{"compound": "freestanding (101)-oriented ZrO2 thin film 8 cation layers thick, cut from the ferroelectric orthorhombic Pca2_1 phase", "system": "polar axis c, with 1 × (O²⁻ added on the positive face and O²⁻ taken off on the negative face) per 37 Å² cell", "method": "LDA on r²SCAN+rVV10 geometries", "remark": "not checked against measurements", "relative energy of the parent bulk polymorph, referenced to bulk monoclinic P21/c [meV per cation]": 40.1, "vacuum level of the positively polarized surface relative to the negatively polarized surface [eV]": 1.12}
{"compound": "t-HfO2 (112) slab in vacuum (P42/nmc, 12 cation layers)", "system": "indexed on a 3.6 × 3.6 × 5.2 Å cell, bare, held to its symmetry", "method": "LDA on r²SCAN+rVV10 geometries", "remark": "not checked against measurements", "relative energy of the parent bulk polymorph, referenced to bulk monoclinic P21/c [meV per cation]": 114.6}
{"compound": "a free-standing (101) film of 2 cation layers cut from tetragonal (P42/nmc) Hf0.5Zr0.5O2", "system": "indexed on a 3.6 × 3.6 × 5.2 Å cell, Hf and Zr in alternate planes, in-plane lattice relaxed, with areas as cut, bare", "method": "one-shot HSE06 on r²SCAN+rVV10 orbitals and geometries", "remark": "not checked against measurements", "relative energy of the parent bulk polymorph, referenced to bulk monoclinic P21/c [meV per cation]": 125.9}